Within r2SCAN ΔSCF on r2SCAN+rVV10 geometries, a C atom (in C7H12HfN; bonded to 3 H and N; C-N 1.46 Å) of the adsorbed product of the step O-Hf(C5H5)(NMe2)2* + H2 → O-HfH(C5H5)(NMe2)* + HNMe2 (earlier: HfCp(NMe2)3 binds at O-H and loses NMe2 as HNMe2) on α-cristobalite SiO2(101) with 4.9 single silanols per nm² (coverage 0.61 per nm²) (remark: its lab check passed, but had no case like this; the product may have lower forms) is found to have a C 1s BE (vs. E$_{vac}$ of the adsorbate-free surface, one-point calibration to experiment) of 291.41 eV.